First-principles data

## the aqueous cleavage of the Si-C bond of Si(OH)2F-CH3 (a cluster model of a low-k organosilicate) by NH2O⁻, 3 further explicit waters, etchant at 1 mol/L, associative path
PBE0-D3(BJ)/SMD//B3LYP-D4 results
remark: this method missed its lab check; the change with temperature is unreliable; B3LYP-D4 and ωB97M-V disagree, so the saddle may be misplaced
log10(k_Eyring/s⁻¹) per bond at 80 °C with 1 mol/L etchant: -9.6

## carbon (Fd-3m), substitutional zinc dopant (Zn_C), charge +1, spin 3/2, about Td symmetry, nucleus: Zn with 4 C at 1.82 Å, part of the defect, 1.82 Å from the atom with the most spin
PBEsol on HSE06 geometries results
C_Q(⁶⁷Zn): 0.00 MHz
net spin within the atom's Voronoi cell: 0.330 electrons

## ordered Mg0.5Zn0.5Se (P-4m2), platinum atom occupying a magnesium lattice site (Pt_Mg), ordered alloy
r2SCAN+rVV10 with HSE06 band edges results
remark: such peaks were too low in GaN
luminescence band maximum for radiative capture of a hole by the defect with charge -1: 1.18 eV

## reconstruction of clean monoclinic HfO2(001) in which 2 F were then put in place of O at 11.4 per nm², recoil ejection of HfF from the surface, outward-normal kick to the whole HfF group incl. shared ligands, 3 Hf-O, 3 Hf-F and 1 F-Hf bonds to the surface, Hf 1.41 Å below the highest atom, 1.06 nm² cell, 0 K, one trajectory, 22.13 eV recoil, departing fragment = kicked atoms plus ligands that stayed on them, minus any that broke away
r2SCAN molecular dynamics results
remark: may be off, as the trajectory didn't conserve energy well
restoring force on the departing fragment at 313.66 fs: 2.08 eV/Å
restoring force on the departing fragment at 351 fs: 0.63 eV/Å

## hydroxylated (0001) surface of α-Al2O3 at a bridging OH coverage of 15.3 nm⁻², loss peak (mostly the O-H stretch of OH bonded to two Al; the higher in wavenumber of 2 such) in the infrared difference spectrum (after less before, reacting groups only, field normal to the surface, 20 cm-1 line width) of the step O-H* + HfBr4 → O-HfBr3* + HBr, 1.4 nm² per periodic cell
r2SCAN+rVV10 results
remark: not checked against measurements; the product may have lower forms
integrated IR intensity of a single line as high as the loss peak, per cell: 25 km/mol

## perovskite-type BaTiO3 incorporating 1 Al on the Ti sublattice and 1 H in the interstices per 8 formula units, stress-free P1 cell, most stable ordering found, pseudocubic frame with a ≤ b ≤ c, single-domain state at 0 K, strain held fixed
DFT (PBEsol) results
remark: the same calculation in r2SCAN+rVV10 missed its lab check; the cell is polar, so this may be a frozen ferroelectric's response
average static dielectric constant: 101
static relative permittivity along the a axis: 213
static dielectric constant along b: 53.5
c-axis static κ: 37.5

## NH4⁺-assisted In–O cleavage by aqueous HF2⁻ in the In(OH)2(H2O)-OIn(OH)2(H2O) model of In2O3, with 3 extra waters treated explicitly, 1 mol L⁻¹ preassembled etchant, metal first coordinates the incoming group
ωB97M-V/SMD//B3LYP-D4 results
remark: this method missed its lab check; includes the metal's uptake of water; the metal may hold too few waters; forms with a further bridge, which can be much lower, were left out
ΔE_el(separated reactants → product complex): -132.2 kJ mol⁻¹

## N on O's site in amorphous Ga-Zn oxide (Ga:Zn = 2:1)
r2SCAN meta-GGA results
remark: a learned potential made the glass; not checked against measurements, and a related check on crystals missed
standard deviation across sites of the reaction energy ΔE for V_O (q = 0) + ½N2 → filled vacancy (q = -1) at E_F = E_CBM: 0.51 eV
standard deviation across sites of the reaction energy ΔE for V_O (q = +2) + ½N2 → filled vacancy (q = -1) at E_F = E_CBM: 0.78 eV

## initially bare Al(111), then modified (added Br: 3.6 per nm²), recoil ejection of AlBr from the surface, kick along the outward normal to the group AlBr as a whole with ligands that it shared with its neighbours, which has 9 Al-Al and 1 Br-Al bonds to the surface and whose Al lies 2.66 Å below the highest atom, 0.83 nm² cell at 0 K
RPBE on r2SCAN geometries results
remark: the same calculation in r2SCAN missed its lab check on differences between elements' cohesive energies
unrelaxed binding energy of AlBr (cost of removal as a neutral unit, all atoms fixed): 1.96 eV

## N_O centre near the interface of Al2SiO5-capped GaN(0001), a-Al2SiO5 on Ga-face GaN(0001), interface 1, 0.8 Å into the a-Al2SiO5, 2 Al + 1 Ga neighbours
HSE06 hybrid DFT results
remark: one site in one model; this method missed its lab check
isotropic hyperfine coupling constant A_iso of the 14N nucleus with the most spin density, charge state +3: 24.9 MHz

## one excess Rh atom in hydrogenated a-SiCN at 21 at.% H, Fermi level in the centre of the gap
r2SCAN+rVV10 on r2SCAN geometries results
remark: not checked against measurements; the glass is a bond-switching model; no lower charge was tried; the guest binds to a flaw of the glass in some cells
energetically favoured charge state: -1 e

## pristine β-Si3N4(10-10), C atom (bonded to 3 H and C; C-C 1.52 Å) of intact adsorbed ZnEt2, adsorption density 0.76 nm⁻²
r2SCAN on r2SCAN+rVV10 geometries results
remark: at best metastable, as a reacted form is lower
ground-state Bader charge of C: 0.01 e
net Bader charge of the core-ionized carbon atom, core-hole charge included: -1.10 e
increase in the adsorbate's Bader electron population with the core hole (an overestimate of the charge transfer): 0.15

## θ-CuAl2 with Zr substituted on Al sites at the (101)[010] symmetric tilt grain boundary, 1 solute atom per 0.92 nm²
DFT (PBEsol) results
remark: not checked against measurements; a lower structure of the clean boundary exists
energy change on moving the solute from a substitutional site in bulk CuAl2 to the most stable segregation site: -0.21 eV

## Ga in place of one Si atom 0.7 Å below the Si/Ti-terminated TiSi(210) surface, axes b < c < a
BEEF-vdW on rescaled rev-vdW-DF2 geometries results
remark: the same calculation in rev-vdW-DF2 missed its lab check on pure metals
Ga-on-Si defect formation energy E_f (chemical potentials: gas-phase GaH3 − 3/2 H2 for Ga, elemental solid for Si): -0.70 eV
E_seg (vs. equivalent site 5.0 Å deep, negative when this site is preferred): -0.06 eV

## anatase TiO2 (I41/amd), N on O's site, net spin 2 μB at charge +3 and 1 μB at charge +2, in a metastable form at charge +3
HISS results
remark: one charge is never the lowest (negative U); a lower electronic state was found; such values missed their lab check
E_rel (q = +3, from the q = +2 geometry): 1.86 eV
E_rel (q = +2, from the q = +3 geometry): 1.81 eV

## coherent, periodic (001) multilayer of perovskite-phase BaTiO3 and BaZrO3, 1+1 cation planes per period, relaxed, Pmc21 (#26), axes of the pseudocubic cell with a ≤ b
DFT-LDA results
remark: not checked against measurements
mean polar off-centring of titanium along the a axis: 0.153 Å
average b-axis polar displacement of titanium atoms: 0.153 Å
average c-axis polar displacement of titanium atoms: 0.000 Å